Computed values

Within r2SCAN, Mg2SeS [P-4m2] is found to have a net spin moment of 0.00 μB per atom.
Within r2SCAN, Sc4GeAs3 [Cmmm] (spin-orbit: if heavy) is found to have a r2SCAN square-wire resistivity ρ (w = 8 nm, T = 300 K, any SOC correction included) of 42.8 μΩ cm.
V2O3F [Pmma] was studied in r²SCAN+U, where its cell volume per atom equals 10.4 Å³ per atom.
Zn7CoTe8 [P-4m2] was studied in r²SCAN+rVV10, where its G-modulus equals 25 GPa and its Young's modulus (Y) equals 64 GPa.
Measurements on ThS2 (Pnma) find a density of 7.3 g/cm³ (pycnometry). Within r²SCAN+D4, ThS2 [P63/mmc] is found to have a density of 5.74 g/cm³ and a formation energy ΔE_cp relative to the most competing phases of 488 meV atom⁻¹.
MgZrTc4 [P63mc] was studied in r2SCAN, where its density equals 8.48 g/cm³, its energy of cohesion equals 5.58 eV atom⁻¹ and its density of states at the Fermi level equals 0.918 per eV per atom.
Within vdW-DF3-opt2, Cs2NaS [P63/mmc] is found to have a net spin moment of 0.00 μB per atom.
The (20-21) surface of V3AlC2 [P63/mmc] was studied in r2SCAN, where its surface energy σ equals 2.34 J/m2.
Within r²SCAN+rVV10, CaYBiTe2 [P4/nmm] is found to have a formation enthalpy of -1.44 eV atom⁻¹.
The (001) surface of TiNbS4 [P2/m] was studied in r²SCAN+rVV10, where its WF equals 5.63 eV.
Co3Ge [Fm-3m] was studied in r2SCAN, where its G-modulus equals 82 GPa and its Young's modulus (Y) equals 215 GPa.
Within r²SCAN, Reuss's bound at 300 K, ScIr(BO3)2 [R-3] is found to have a Reuss bulk modulus K_R at 300 K (r2SCAN) of 187.6 GPa.